DFT results

crystal  case  method  remark  equilibrium charge state for E_F = E_VBM of a-InGaZnO₄ [e]  defect charge state with the Fermi level at the conduction band edge of amorphous InGaZnO₄ [e]
S-decorated O vacancy near the interface of amorphous SiO₂ on amorphous InGaZnO₄  6.4 Å into the amorphous InGaZnO4 from interface 1  hybrid DFT (HSE06)  one site in one model; shallow levels aren't counted; the passivant doesn't stay bonded at the defect; includes a wider rearrangement of the stack; a more oxidized form may be more stable  6  0.00